DFT results

With harmonic transition-state theory on optB88-vdW//rev-vdW-DF2, we obtain for the dissociation of Rh(CH2CHCH2)(CO)2* into Rh(CH2CHCH2)(CO)* and CO* on the Rh(211) surface precovered with CO at 7.5 nm⁻² (in-plane cell area 1.07 nm²) (remark: the same calculation in rev-vdW-DF2 missed its lab check on clean surfaces' barriers; may be too fast, as any rise to the separated fragments isn't counted) a log10 of the probability of reaction per impinging gas molecule at 300 °C, provided the layer does not block it of 0.0.

With harmonic transition-state theory on r2SCAN+rVV10//rev-vdW-DF2, we obtain for the MoO2Br2* → MoOBr2* + O* step on Si-terminated t-MoSi2(112) at a N(CH3)2 precoverage of 4.0 nm⁻² (in-plane cell area 1.24 nm²) (remark: the same calculation in rev-vdW-DF2 missed its lab check on clean surfaces' barriers; the surface itself rearranges; any barrier to entering the layer is left out; may be too fast, as any rise to the separated fragments isn't counted) a log10 of the probability of reaction per impinging gas molecule at 300 °C, provided the layer does not block it of 0.0.

With harmonic transition-state theory on RPBE//rev-vdW-DF2, we obtain for the reaction Ru(dmpd)2* → Ru(dmpd)* + dmpd* on Ru(10-15) precovered with 5.9 CO per nm² (1.69 nm² cell, dmpd: 2,4-dimethylpentadienyl) (remark: a lower path may have been missed; any barrier to entering the layer is left out; DFT didn't follow the whole path; may be too fast, as any rise to the separated fragments isn't counted) a log10 of the probability of reaction per impinging gas molecule at 300 °C, provided the layer does not block it of -16.9.

Calculations on the reaction Mo(CH2CHCH2)Cp(CO)2* → Mo(CH2CHCH2)(CO)2* + (Cp)* on Mo(321) precovered with 1.8 (Cp) per nm² (in-plane cell area 1.67 nm²) with harmonic transition-state theory on RPBE//rev-vdW-DF2 (remark: the barrier may be far too high, as the path may not begin at the reactant's lowest pose; a lower path, on which other bonds change too, may exist; only an estimate, as no saddle converged; may be too fast, as any rise to the separated fragments isn't counted) yield a log10 of the probability of reaction per impinging gas molecule at 300 °C, provided the layer does not block it of -36.2.

Calculations on Ir(CH2CHCH2)3* dissociation to Ir(CH2CHCH2)2(CH2CCH2)* + H* on O/Ir(111) with 7.4 O atoms/nm² (in-plane cell area 1.61 nm²) with harmonic transition-state theory on RPBE//rev-vdW-DF2 (remark: the barrier may be far too high, as the path may not begin at the reactant's lowest pose; any barrier to entering the layer is left out; may be too fast, as any rise to the separated fragments isn't counted) yield a log10 of the probability of reaction per impinging gas molecule at 300 °C, provided the layer does not block it of -15.0.

With harmonic transition-state theory on RPBE//rev-vdW-DF2, we obtain for the reaction Pt(CH2CHCH2)2* → Pt(CH2CHCH2)(CH2CHCH)* + H* on Si-terminated PtSi(011) (axes b < a < c) precovered with 17.7 Pt per nm² (1.58 nm² cell) (remark: DFT didn't follow the whole path; may be too fast, as any rise to the separated fragments isn't counted) a reactive sticking coefficient at 300 °C (log10) of -3.5.

With harmonic transition-state theory on RPBE//rev-vdW-DF2, we obtain for SiH4* dissociation to SiH3* and H* on N(CH3)2-precovered (3.7 nm⁻²), Si-terminated C54-TiSi2(111) (in-plane cell area 1.36 nm²) (remark: the barrier may be far too high, as the top wasn't joined to the reactant; any barrier to entering the layer is left out; no saddle, as the path falls straight to the products) a log10 of the probability of reaction per impinging gas molecule at 300 °C, provided the layer does not block it of -14.7.

With harmonic transition-state theory on r2SCAN+rVV10//rev-vdW-DF2, we obtain for I loss from adsorbed SiH2I2 to give SiH2I* and I* on Ni/Si-terminated NiSi(111) with 7.8 atoms/nm² of predeposited Ni (in-plane cell area 1.16 nm²) (remark: the same calculation in rev-vdW-DF2 missed its lab check on clean surfaces' barriers; the path may rise further; only an estimate, as no saddle converged; further bonds break past the saddle) a reactive sticking coefficient at 300 °C (log10) of 0.0.